DFT results

Mg2NCl (space group P63/mmc) was studied in evGW@r²SCAN, where its theoretical E_gap equals 4.56 eV.
Within HSE06 hybrid DFT, LuSbSe (space group I4/mmm) is found to have a theoretical E_gap of 0.00 eV.
Within HSE06 hybrid DFT, NbCo₃Si₄ (space group R3) is found to have a theoretical E_gap of 0.00 eV.
Within HSE06 hybrid DFT, ScRh₂NiB (space group P4/mmm) (-3% biaxial strain in the (110) plane) is found to have a theoretical E_gap of 0.00 eV.
Within r2SCAN meta-GGA, Hf₂ZrS₆ (space group Cm) (+2% uniaxial strain along [100]) is found to have a theoretical E_gap of 1.25 eV.
Within LAK, SrHg₂Sn₂ (space group I4/mmm) is found to have a theoretical E_gap of 0.00 eV.
ordered Mg₀.₅Cd₀.₅Se₀.₇₅S₀.₂₅ (space group Pmm2) was studied in HSE06 hybrid DFT, where its theoretical E_gap equals 1.34 eV.
Within HSE06 hybrid DFT, PbHg₄Te₅ (space group Imm2) is found to have a theoretical E_gap of 1.01 eV.
Within HSE06 hybrid DFT, ErIrSi₃ (space group I4mm) is found to have a theoretical E_gap of 0.00 eV.
YRu₂P₂ (space group Fmmm) was studied in HSE06 hybrid DFT, where its theoretical E_gap equals 0.00 eV.
MnSb2 (space group Pnnm) was studied in PBEsol+DMFT, where its theoretical E_gap equals 0.00 eV.
HgZn4Se2Te3 (space group R3m) (+1.2% uniaxial strain along [11-20]) was studied in HSE06 hybrid DFT, where its theoretical E_gap equals 0.62 eV.